Simulation summary

Task: estimate the GGA-PBE result for Ba2ZrNbO6 [P4/mmm] (-4.5% uniaxial strain along [001], other dimensions held).
Answer: density of states within about 0.2 eV of the Fermi level 0.204 states/eV per atom, energy relative to the unstrained cell 32.33 meV/atom and uniaxial stress, positive in tension -16.85 GPa

Q: What does CHGNet 0.3.0 (machine-learned potential) give for hexagonal close-packed Zr ([0001]–[1-100] shear strain: +3.38%)?
A: The lowest optical phonon at the zone centre (negative if imaginary) is 47.76 cm⁻¹.